First-principles data

| compound | symmetry | case | functional | formation energy [eV per atom] | measured |
|---|---|---|---|---|---|
| Na2CuBe3As3 | #44 | - | HSEsol | -0.32 | - |
| (H3O)BPO4(OH)·3H2O | P1 | - | r²SCAN+rVV10 | -1.45 | - |
| BaGe2SeS4 | C2 | - | r²SCANh | -0.96 | - |
| NpFeSi2 | #11 | - | DFT (r2SCAN) | -0.52 | - |
| Ti3Sb | #63 | - | DFT (PBE) | -0.37 | - |
| BaVO2 | #123 | - | r²SCAN+U | -2.44 | - |
| SiO2N | Imma | - | DFT (r2SCAN) | -2.25 | - |
| Ra2GdBiO6 | #186 | - | DFT (r2SCAN) | -2.47 | - |
| TbMg6 | #166 | - | DFT (PBE) | -0.02 | - |
| Y3Ir4Ga4 | Immm | - | DFT (PBE) | -0.73 | - |
| Li3CoH6 | #225 | ISPIN = 1 | DFT (r2SCAN) | -0.36 | - |
| Ni4PdPt | #123 | - | DFT (r2SCAN) | -0.01 | - |
| Sr2Mn4GeP3 | P4/mmm | - | DFT (r2SCAN) | -0.85 | - |
| KCrF6 | #148 | - | DFT (r2SCAN) | -2.70 | - |
| Sr2PdTl | #225 | - | DFT (PBE) | -0.38 | - |
| V2O3F4 | #46 | - | r²SCAN+U | -2.59 | - |
| Mn2(BO3)(CO3) | #2 | - | DFT (r2SCAN) | -2.03 | - |
| Li2PdGe2 | I41/amd | - | DFT (r2SCAN) | -0.43 | - |
| BaZrSe3 | #221 | - | r²SCAN+rVV10 | -1.87 | - |
| LiSrNiF6 | #47 | - | r²SCAN+U | -2.92 | - |
| Cr3S4 | #141 | - | DFT (r2SCAN) | -0.99 | Cr3S4 (brezinaite, C2/m): formation enthalpy -599.2 kJ/mol (298.15 K) |
| NH4HPI3 | P-1 | - | r²SCAN+D4 | -0.31 | - |
| rhombohedral CaUO4 | - | - | DFT (r2SCAN) | -3.48 | formation enthalpy -1998.3 kJ/mol (298 K) |
| Cs2AgAs2O7 | #44 | - | DFT (r2SCAN) | -1.41 | - |
| ScMnSi | Pnma | - | DFT (r2SCAN) | -0.68 | - |
| Pt3In7 | Im-3m | - | DFT (PBE) | -0.42 | - |
| Cs2NaInH6 | #164 | - | DFT (r2SCAN) | -0.21 | - |
| LiCu2TaSe4 | #111 | - | hybrid DFT (HSE06) | -0.83 | - |
| Cs3SbS2F4 | #5 | - | DFT (r2SCAN) | -2.17 | - |
| Cr2F5 | Fmmm | - | DFT (PBE) | -2.47 | - |
| Zr5MnGe3 | #189 | - | DFT (r2SCAN) | -0.61 | - |
| CsCrF4 | P-62m | - | r²SCAN+U | -3.12 | - |